{"compound": "Ta₄CN", "space_group": "C2/m", "method": "MACE-MPA-0 (machine-learned potential)", "Hill shear modulus [GPa]": 101.5, "VRH-averaged elastic modulus E [GPa]": 271.3, "Poisson's ratio (Voigt–Reuss–Hill average)": 0.337, "longitudinal wave speed c_L in a polycrystal [km s⁻¹]": 5.192, "polycrystalline shear wave velocity [km s⁻¹]": 2.576, "elastic Debye temperature θ_D [K]": 360.9}
{"compound": "Cd₃HgSeS₃", "space_group": "Amm2", "method": "GGA-PBEsol", "Hill shear modulus [GPa]": 16.38, "VRH-averaged elastic modulus E [GPa]": 44.96, "maximum zone-centre phonon frequency ω_max of the modelled cell [cm-1]": 285.4, "energy of mixing ΔE_mix (reference states: Cd₃HgS₄ and Cd₃HgSe₄, both in space group Amm2) [meV atom⁻¹]": 1.500, "Poisson's ratio (Voigt–Reuss–Hill average)": 0.372, "longitudinal wave speed c_L in a polycrystal [km s⁻¹]": 3.745}
{"compound": "VSnO₄", "space_group": "Cmmm", "method": "HSE", "Hill shear modulus [GPa]": 122.9, "VRH-averaged elastic modulus E [GPa]": 315.6, "highest spin moment of any atom [Bohr magnetons]": 0.876, "Poisson's ratio (Voigt–Reuss–Hill average)": 0.284, "longitudinal wave speed c_L in a polycrystal [km s⁻¹]": 8.251, "polycrystalline shear wave velocity [km s⁻¹]": 4.533}
{"compound": "Hf4ZrS10", "space_group": "C2/m", "method": "PET-OMat-S+D3(BJ) (machine-learned potential)", "Hill shear modulus [GPa]": 28.87, "VRH-averaged elastic modulus E [GPa]": 70.48, "Poisson's ratio (Voigt–Reuss–Hill average)": 0.221}
{"compound": "Au₄SiO₄", "space_group": "P4₂/n", "method": "r²SCAN", "Hill shear modulus [GPa]": 15.41, "VRH-averaged elastic modulus E [GPa]": 43.74, "elastic constant C11 [GPa]": 101.0, "elastic constant C12 [GPa]": 74.98, "elastic constant C13 [GPa]": 98.40, "elastic constant C33 [GPa]": 132.1}
{"compound": "Pd₆Cu₂Ge", "space_group": "P6̄2m", "method": "MACE-MPA-0 (machine-learned potential)", "Hill shear modulus [GPa]": 40.38, "VRH-averaged elastic modulus E [GPa]": 110.8, "elastic constant C11 [GPa]": 197.8, "elastic constant C12 [GPa]": 133.1, "elastic constant C13 [GPa]": 115.7, "elastic constant C33 [GPa]": 176.0}
{"compound": "In₃Al₂N₂P₃", "space_group": "Imm2", "method": "PET-OMAD-S (machine-learned potential)", "Hill shear modulus [GPa]": 39.56, "VRH-averaged elastic modulus E [GPa]": 104.2, "Poisson's ratio (Voigt–Reuss–Hill average)": 0.317, "H_V (empirical estimate) [GPa]": 5.974, "longitudinal wave speed c_L in a polycrystal [km s⁻¹]": 5.684, "polycrystalline shear wave velocity [km s⁻¹]": 2.943}
{"compound": "CaZnSbH", "space_group": "R3m", "method": "GGA-PBEsol", "Hill shear modulus [GPa]": 33.67, "VRH-averaged elastic modulus E [GPa]": 81.44, "elastic constant C11 [GPa]": 93.24, "elastic constant C12 [GPa]": 31.10, "elastic constant C13 [GPa]": 16.45}
{"compound": "Cs₂AuP", "space_group": "Cmcm", "method": "GGA-PBEsol", "Hill shear modulus [GPa]": 6.56, "VRH-averaged elastic modulus E [GPa]": 17.69, "Poisson's ratio (Voigt–Reuss–Hill average)": 0.349, "longitudinal wave speed c_L in a polycrystal [km s⁻¹]": 2.139, "polycrystalline shear wave velocity [km s⁻¹]": 1.029, "elastic Debye temperature θ_D [K]": 107.2}
{"compound": "BaGaAlSe₄", "space_group": "P4/nbm", "method": "GGA-PBEsol", "Hill shear modulus [GPa]": 16.67, "VRH-averaged elastic modulus E [GPa]": 42.29, "elastic constant C11 [GPa]": 49.89, "elastic constant C12 [GPa]": 16.95, "elastic constant C13 [GPa]": 16.59, "elastic constant C33 [GPa]": 79.09}
{"compound": "Nb₂NiPt", "space_group": "C2/m", "method": "PET-OMat-S (machine-learned potential)", "Hill shear modulus [GPa]": 44.32, "VRH-averaged elastic modulus E [GPa]": 124.0, "maximum zone-centre phonon frequency ω_max of the modelled cell [cm-1]": 255.6, "Poisson's ratio (Voigt–Reuss–Hill average)": 0.399, "longitudinal wave speed c_L in a polycrystal [km s⁻¹]": 4.744, "polycrystalline shear wave velocity [km s⁻¹]": 1.946}
{"compound": "Pt₄Cu", "space_group": "I4/m", "method": "MACE-MPA-0 (machine-learned potential)", "Hill shear modulus [GPa]": 63.51, "VRH-averaged elastic modulus E [GPa]": 174.3, "elastic constant C11 [GPa]": 297.8, "elastic constant C12 [GPa]": 186.3, "elastic constant C13 [GPa]": 199.2, "elastic constant C33 [GPa]": 279.3}
{"compound": "Cd4ZnS4Te", "space_group": "R3m", "method": "Stillinger-Weber (force field)", "Hill shear modulus [GPa]": 35.00, "VRH-averaged elastic modulus E [GPa]": 89.67, "elastic constant C11 [GPa]": 122.4, "elastic constant C12 [GPa]": 45.80, "elastic constant C13 [GPa]": 40.36, "elastic constant C33 [GPa]": 116.7}
{"compound": "Cd₄SeSTe₂", "space_group": "Pm", "method": "Stillinger-Weber (force field)", "Hill shear modulus [GPa]": 25.11, "VRH-averaged elastic modulus E [GPa]": 64.18, "maximum zone-centre phonon frequency ω_max of the modelled cell [cm-1]": 345.1, "energy of mixing ΔE_mix (reference states: Cd₂SeTe and Cd₂STe, both in space group R3m) [meV atom⁻¹]": 0.347, "Poisson's ratio (Voigt–Reuss–Hill average)": 0.278, "longitudinal wave speed c_L in a polycrystal [km s⁻¹]": 3.799}
{"compound": "Zr₂AlSi₂", "space_group": "C2/c", "method": "PET-OMAD-S (machine-learned potential)", "Hill shear modulus [GPa]": 71.26, "VRH-averaged elastic modulus E [GPa]": 179.4, "Poisson's ratio (Voigt–Reuss–Hill average)": 0.259, "longitudinal wave speed c_L in a polycrystal [km s⁻¹]": 6.434, "polycrystalline shear wave velocity [km s⁻¹]": 3.671, "elastic Debye temperature θ_D [K]": 475.4}
{"compound": "Mg2ZnHgSSe3", "space_group": "Pm", "method": "MACE-MPA-0 (machine-learned potential)", "Hill shear modulus [GPa]": 17.10, "VRH-averaged elastic modulus E [GPa]": 45.84, "maximum zone-centre phonon frequency ω_max of the modelled cell [cm-1]": 305.8, "energy of mixing ΔE_mix (reference states: Mg₃HgSSe₃ and Zn₃HgSSe₃, both in space group Pm) [meV atom⁻¹]": -11.34, "Poisson's ratio (Voigt–Reuss–Hill average)": 0.340, "longitudinal wave speed c_L in a polycrystal [km s⁻¹]": 3.912}